| Compound | Space group | Theory | Volume [Å^3/atom] |
|---|---|---|---|
| NbRhGe | Pnma | r2SCAN | 15.4 |
| NbIn | P4/mmm | r2SCAN+rVV10 | 19.2 |
| Ti$_{2}$Co$_{12}$P$_{7}$ | P$\bar{6}$ | r2SCAN | 11.1 |
| CsGaP | Immm | HSEsol | 31.9 |